| compound | symmetry | method | calculated Eg^dir − Eg (DD-RSH-CAM) [eV] |
|---|---|---|---|
| Ag2ZnIn2S5 | C222_1 | DD-RSH-CAM with spin-orbit coupling | 0.00 |
| Cs3CdTe3 | C2/m | DD-RSH-CAM with spin-orbit coupling | 0.01 |
| orthorhombic perovskite BiInO3 | Pna2_1 | DD-RSH-CAM with spin-orbit coupling | 0.09 |
| defect chalcopyrite ZnAl2Te4 | - | DD-RSH-CAM with spin-orbit coupling | 0.18 |
| K6HgSe4 | P6_3mc | DD-RSH-CAM with spin-orbit coupling | 0.00 |
| Zn5TeSe4 | I-4m2 | DD-RSH-CAM with spin-orbit coupling | 0.00 |
| MgGeO3 | Pbca | DD-RSH-CAM with spin-orbit coupling | 0.00 |
| Cu3Ta7O19 | P6_3/m | DD-RSH-CAM with spin-orbit coupling | 0.19 |